DFT results

According to vdW-DF2, Ni3Se (space group #63) has a calculated energy gap of 0.00 eV.

At the r²SCAN level, RbGeO (space group #139) (under 1 GPa) shows an average volume per atom of 25.4 Å^3/atom.